Simulation summary

Formula	Space group	Case	Theory	Remark	Result
AgTlSe	Pnma	-	r²SCAN	-	frequency of the lowest Γ-point optical mode (negative values denote imaginary frequencies) 22.51 1/cm
Sn5S2Se2Te	R3m	+2.4% biaxial (10-10) strain at constant perpendicular cell length	r²SCAN	doubtful: the cells may differ in a second way, such as a distortion that only some of them made, so their differences needn't come from the stated change	frequency of the lowest Γ-point optical mode (negative values denote imaginary frequencies) 24.56 1/cm
Sr4Cd	Pm-3m	-	LDA	-	frequency of the lowest Γ-point optical mode (negative values denote imaginary frequencies) 16.90 1/cm
NaSrAs	F-43m	-	PET-OMAD-S (machine-learned potential)	-	frequency of the lowest Γ-point optical mode (negative values denote imaginary frequencies) 146.9 1/cm
LaPt2Ge2	I4/mmm	constrained to the LaFe2Ge2 lattice	r²SCAN	-	frequency of the lowest Γ-point optical mode (negative values denote imaginary frequencies) 63.50 1/cm
WC-type molybdenum monophosphide	-	+3% [0001]/[11-20] shear strain	r²SCAN	-	frequency of the lowest Γ-point optical mode (negative values denote imaginary frequencies) 376.5 1/cm; λep 0.284; electronic mean free path at T = 300 K 10.45 nm
Ba2BiSbO6	R-3	-1% biaxial strain in the (0001) plane	r²SCAN	-	frequency of the lowest Γ-point optical mode (negative values denote imaginary frequencies) -39.93 1/cm; average electronic part of the relative permittivity 4.880; orientationally averaged refractive index in the long-wavelength limit 2.209; extraordinary minus ordinary refractive index -0.012
CdCN2	I-42d	on the lattice of ZnCN2	r²SCAN	-	frequency of the lowest Γ-point optical mode (negative values denote imaginary frequencies) -87.28 1/cm; orientationally averaged refractive index in the long-wavelength limit 2.001; extraordinary minus ordinary refractive index 0.346